Formula, Case, Functional, Remark, Reverse barrier [eV]
"an As dangling bond (backed by one Al, one Ga and one In) near the interface of Al2O3 on As-terminated In0.5Ga0.5As(001)", "1.0 Å into the In0.5Ga0.5As from interface 2, the lower As-terminated (001) face of In0.5Ga0.5As against Al2O3, total charge 0, reaction: As• + H2O → As-OH + H", r2SCAN+rVV10, "one path at one site in one model; a route with other bond changes is lower; the released atom ends up bonded, not free; an end point may not be fully relaxed; the climb out of an intermediate well exceeds this barrier; more than one step, with one saddle converged; HSE06 and r2SCAN have different tops; not checked against measurements", 0.74